DFT results

r²SCAN-D4//ωB97X-D3(BJ) run on gas-phase dissociative ionization e⁻ + 2-C4F8 → CF3CFCCF3⁺ (rearranged) + F + 2 e⁻, parent molecule: (E)-octafluoro-2-butene finished: thermochemical threshold energy at 0 K = 13.00 eV
DD-PBE0 on HSE06 geometries run on c-Si, substitutional Ga dopant paired with a substitutional Ga dopant, charge -1, spin 1/2, about D3d symmetry, nucleus: Si with 4 Si at 2.36 Å, 6.54 Å from the atom with the most spin, mean of 6 alike finished: net spin on the atom (in its Voronoi cell) = 0.002 electrons
HSE06 ΔSCF on r²SCAN+rVV10 geometries run on SiO₂ (amorphous, 4.1 surface OH per nm²), F atom (in C2F3O2; bonded to C; one of 3 alike) of the adsorbed product of the step OH* + CF3COOH → O2CCF3* + H2O, surface coverage 0.69 nm⁻² (remark: its lab check passed, but had no case like this; one small patch, and a learned potential made the glass; the surface is metastable, as it has a lower form; the product may have lower forms) finished: core-level F 1s binding energy (from the vacuum level of the adsorbate-free surface, calibrated to one measured line) = 694.07 eV
r²SCAN-D4//ωB97X-D3(BJ) run on gaseous Te(SH)⁺, triplet, cation of: (sulfanyl)tellurium (remark: the singlet is spin-contaminated, so the true gap may differ much; a ground state's spin is unsure) finished: electronic energy of the singlet relative to the triplet = 0.14 eV
ωB97M-V//PBE0-D3(BJ) run on gas-phase reaction Mo(CO)5(N2) → Mo(CO)5 + N2 (remark: this method missed its lab check) finished: bond dissociation enthalpy at 298 K = 76.2 kJ/mol, Gibbs energy of reaction at 298 K and 1 bar = 33 kJ/mol, Gibbs energy of reaction at 500 K and 1 bar = 3 kJ/mol, Gibbs energy of reaction at 700 K and 1 bar = -27 kJ/mol
CCSD(T)//ωB97X-D3(BJ) run on the gas-phase dissociation WO2Cl2 → WO2Cl + Cl (remark: not checked against measurements; some of this molecule's thresholds have a large triples correction) finished: bond dissociation energy at 0 K = 4.57 eV
hybrid DFT (HSE06) run on Si dangling bond with three Si back-bonds in the near-interface region of Si(001) covered by Si₂N₂O, 1.0 Å into the Si from interface 2, total charge 0, reaction: Si-H → H in one of that atom's back bonds (remark: one path at one site in one model; this method missed its lab check) finished: forward barrier = 1.68 eV, reverse barrier = 0.26 eV, reaction energy (final less initial state) = 1.42 eV
r²SCAN + spin-orbit coupling run on ScCu2Si2 [I4/mmm] (remark: not checked against measurements) finished: Fermi surface area summed over both spins = 16.6 Å⁻², mean Fermi velocity = 7.73 ×10⁵ m/s, density of states at the Fermi level = 0.202 states/(eV atom)